Ni(CH<sub>3</sub>N(CH<sub>2</sub>)CH<sub>2</sub>CH<sub>2</sub>N(CH<sub>3</sub>)CH<sub>3</sub>)Cl<sub>2</sub> adsorbed on a (100)-oriented, aluminum-terminated NiAl substrate; rev-vdW-DF2 (remark: this method missed its lab check); ΔE<sub>f</sub> (vs. Ni(s), CH<sub>4</sub>(g), NH<sub>3</sub>(g), HCl(g), H<sub>2</sub>(g)) -0.42 eV
HfNBr<sub>3</sub> on Hf/N-terminated HfN(100); optB88-vdW//rev-vdW-DF2 (remark: the same calculation in rev-vdW-DF2 missed its lab check); E<sub>form</sub> using solid Hf and HBr, NH<sub>3</sub> and H<sub>2</sub> gases as references -8.97 eV
CH<sub>2</sub>C(CH)N adsorbed on the Al/Cu-terminated (101) surface of θ-CuAl<sub>2</sub>; rev-vdW-DF2 (remark: this method missed its lab check); formation energy referenced to gas-phase CH<sub>4</sub>, NH<sub>3</sub> and H<sub>2</sub> 3.15 eV
Hf(CH<sub>2</sub>) on Si-terminated HfSi(210) (b < c < a setting); RPBE//rev-vdW-DF2 (remark: the same calculation in rev-vdW-DF2 missed its lab check); formation energy referenced to solid Hf and gas-phase CH<sub>4</sub> and H<sub>2</sub> 2.02 eV
CH_ads on rhodium (100); RPBE//rev-vdW-DF2 (remark: the same calculation in rev-vdW-DF2 missed its lab check); ΔE<sub>form</sub> (ref. CH<sub>4</sub>(g) and H<sub>2</sub>(g)) 0.75 eV
interstitial H near the interface of amorphous Al2O3 on monolayer MoS2, 5.7 Å into the amorphous Al2O3 from interface 2, bonded to 1 O at charge +1, bonded to 2 Al at charge -1, Fermi level at the VBM of monolayer MoS2, against H2 molecules; HSE06+D3(BJ) (remark: one site in one model; not checked against measurements); defect formation energy in charge state 0 2.23 eV; defect formation energy in charge state -1 2.56 eV
interstitial oxygen near the interface between amorphous Al<sub>2</sub>O<sub>3</sub> and the underlying amorphous SiO<sub>2</sub>, depth 4.7 Å in a-Al<sub>2</sub>O<sub>3</sub> from interface 1, q = +1: 2 Al and 1 O neighbours, q = -2: 3 Al neighbours, E<sub>F</sub> = E<sub>VBM</sub>(a-Al<sub>2</sub>O<sub>3</sub>), referenced to gas-phase O<sub>2</sub>; HISS (remark: one site in one model; includes a wider rearrangement of the stack; not checked against measurements); defect formation energy in charge state 0 0.46 eV
lanthanum on the aluminum site near the interface of a-Al<sub>2</sub>O<sub>3</sub> on a-InGa<sub>3</sub>Zn<sub>2</sub>O<sub>8</sub>, 0.4 Å into the amorphous InGa3Zn2O8 from interface 1, at a site bonded to 5 O, Fermi level at the VBM of amorphous InGa3Zn2O8, against double hcp La and fcc Al; r²SCAN (remark: one site in one model; not checked against measurements); defect formation energy in charge state +1 1.38 eV
H(ads) on WSi<sub>2</sub>(112) (tetragonal, Si termination, Si precoverage 12.1 nm⁻²), surface cell area 1.24 nm²; r²SCAN+rVV10//rev-vdW-DF2 (remark: the same calculation in rev-vdW-DF2 missed its lab check on clean surfaces; the surface itself rearranges); formation energy E<sub>f</sub> with respect to gaseous H<sub>2</sub> -0.42 eV; change in adsorbate binding energy from the clean surface (positive = weakened, negative = strengthened) 0.27 eV
CCCHC(C)O adsorbed on η2-CuAl(001) terminated by Al and Cu (axes b < c < a); optB88-vdW//rev-vdW-DF2 (remark: the same calculation in rev-vdW-DF2 missed its lab check; the surface itself rearranges); formation energy referenced to gas-phase CH<sub>4</sub>, H<sub>2</sub>O and H<sub>2</sub> 6.88 eV
Si_C near the interface of SiO<sub>2</sub> on polar 4H-SiC faces, structure model 3, 3.0 Å into the 4H-SiC from interface 2, the C face, (000-1), of 4H-SiC against SiO2, at a site bonded to 4 Si, Fermi level at the VBM of 4H-SiC, against Si and graphite; r²SCAN (remark: one site in one model; not checked against measurements); defect formation energy in charge state +1 3.95 eV; defect formation energy in charge state 0 4.10 eV; defect formation energy in charge state -1 6.78 eV
cyclo[CCHCHCHCH] adsorbed on Si-terminated NiSi2(111) precovered with 5.2 CH3 per nm², 1.15 nm² cell; r²SCAN+rVV10//rev-vdW-DF2 (remark: the same calculation in rev-vdW-DF2 missed its lab check on clean surfaces); ΔE<sub>form</sub> (ref. CH<sub>4</sub>(g) and H<sub>2</sub>(g)) 6.68 eV; change in adsorbate binding energy from the clean surface (positive = weakened, negative = strengthened) 0.47 eV
interstitial oxygen near the interface between amorphous Hf<sub>0.5</sub>Zr<sub>0.5</sub>O<sub>2</sub> and the underlying amorphous SiO<sub>2</sub>, within amorphous Hf<sub>0.5</sub>Zr<sub>0.5</sub>O<sub>2</sub>, 5.8 Å off interface 2, attached to 2 O in charge state q = +2, to 1 Hf and 2 Zr in charge state q = -2, electron chemical potential at the VBM of a-Hf<sub>0.5</sub>Zr<sub>0.5</sub>O<sub>2</sub>, O<sub>2</sub> molecules as reference; r²SCAN (remark: one site in one model; its depth differs with its charge; not checked against measurements); defect formation energy in charge state +2 -0.09 eV; defect formation energy in charge state +1 0.47 eV; defect formation energy in charge state -1 2.23 eV
H interstitial in 1:1:1 (In:Ga:Sn) amorphous In-Ga-Sn oxide, site mean, E<sub>F</sub> set to the CBM, μ = ½E(H<sub>2</sub>); HSE (remark: a learned potential made the glass; not checked against measurements); formation energy in charge state +1 -1.06 eV; ΔE<sub>f</sub> for q = -1, considering only hydridic H for q = -1 1.40 eV
CH<sub>2</sub>CH<sub>2</sub>I on CO/Ru(0001) at a precoverage of 9.8 CO/nm², surface cell area 1.02 nm²; r²SCAN+rVV10//rev-vdW-DF2 (remark: the same calculation in rev-vdW-DF2 missed its lab check on clean surfaces; an adsorbed state may be short-lived); formation energy referenced to gas-phase CH<sub>4</sub>, HI and H<sub>2</sub> 1.06 eV
SiH<sub>2</sub>I adsorbed at Ni/Si-terminated NiSi(111) with 1.3 nm⁻² of pre-adsorbed iPr-amd, 1.54 nm² cell, iPr-amd: N,N'-diisopropylacetamidinate; r²SCAN+rVV10//rev-vdW-DF2 (remark: the same calculation in rev-vdW-DF2 missed its lab check on clean surfaces); formation energy referenced to gas-phase SiH<sub>4</sub>, HI and H<sub>2</sub> -1.82 eV
Ir(MeCp) adsorbed on Ir(100); r²SCAN+rVV10//rev-vdW-DF2 (remark: the same calculation in rev-vdW-DF2 missed its lab check); formation energy referenced to solid Ir and gas-phase CH<sub>4</sub> and H<sub>2</sub> 4.69 eV
extra Cu atom at an interstitial site near the SiO<sub>2</sub>/Si<sub>3</sub>N<sub>4</sub> interface, 0.5 Å into the amorphous SiO2 from interface 2, bonded to 2 N + 2 O at charge +2, bonded to 1 N + 1 O + 2 Si at charge -1, Fermi level at the VBM of amorphous Si3N4, against fcc Cu; r²SCAN (remark: one site in one model; not converged with the cell's size; not checked against measurements); defect formation energy in charge state -1 5.47 eV
near-interface Si vacancy, HfO<sub>2</sub>/SiO<sub>2</sub> on (110) Si, 0.6 Å into the Si from interface 4, the lower (110) face of Si against SiO2, at a site bonded to 1 O + 3 Si, Fermi level at the VBM of Si, against Si; r²SCAN (remark: one site in one model; includes a wider rearrangement of the stack; not checked against measurements); defect formation energy in charge state -1 4.09 eV
interstitial H near the interface of HfO2 on Si(001), 0.8 Å into the amorphous HfO2 from interface 2, the lower (001) face of Si against HfO2, bonded to 1 O at charge +1, bonded to 2 Hf at charge -1, Fermi level at the VBM of Si, against H2 molecules; r²SCAN (remark: one site in one model; its rebonding leaves an atom further out short of a bond; not checked against measurements); defect formation energy in charge state 0 1.31 eV
Ge-site vacancy close to the SiO<sub>2</sub>/Si<sub>0.25</sub>Ge<sub>0.75</sub>(001) interface with relaxed Si<sub>0.25</sub>Ge<sub>0.75</sub>, E<sub>F</sub> at the VBM of Si<sub>0.25</sub>Ge<sub>0.75</sub>, vs. Ge, 3.3 Å into the Si<sub>0.25</sub>Ge<sub>0.75</sub> from interface 2, site bonded to 3 Ge + 1 Si; HISS (remark: one site in one model; the defect moves or rebonds away from this site; its rebonding leaves an atom further out short of a bond; not converged with the cell's size; not checked against measurements); defect formation energy in charge state -4 7.37 eV
interstitially incorporated C close to where the Al<sub>2</sub>O<sub>3</sub> film meets the 4H-SiC(0001) substrate, 0.6 Å into the amorphous Al2O3 from interface 2, the C face, (000-1), of 4H-SiC against Al2O3, bonded to 1 C + 1 O at charge +2, bonded to 1 Al + 1 C + 1 O at charge -4, Fermi level at the VBM of 4H-SiC, against graphite; HISS (remark: one site in one model; includes a wider rearrangement of the stack; not converged with the cell's size; not checked against measurements); defect formation energy in charge state -2 4.76 eV; defect formation energy in charge state -3 7.10 eV; defect formation energy in charge state -4 9.00 eV
silicon on the gallium site near the interface of a-SiO<sub>2</sub> on a-InGaZnO<sub>4</sub>, 3.7 Å into the amorphous InGaZnO4 from interface 2, at a site bonded to 5 O, Fermi level at the VBM of amorphous InGaZnO4, against Si and α-Ga; HISS (remark: one site in one model; a hybrid's energy for a metal is a doubtful reference; not checked against measurements); defect formation energy in charge state +1 -6.37 eV
interstitial O in amorphous In-Ga-Zn oxide (In:Ga:Zn = 4:2:3), at a site where it rests at charge 0 as a peroxide ion, with O bonded to In at 2.12 Å, In at 2.20 Å, In at 2.55 Å, and O bonded to Zn at 1.94 Å, In at 2.18 Å, Ga at 2.23 Å, Fermi level at the conduction band minimum, against ½O2; r²SCAN (remark: a learned potential made the glass; not checked against measurements, and a related check on crystals missed; a single hole may be bound too weakly; one site in one model; includes a lasting rearrangement of the glass); formation energy in charge state -1 0.08 eV